LaY2Se4 (Cmcm); r2SCAN+rVV10; bulk modulus: 68 GPa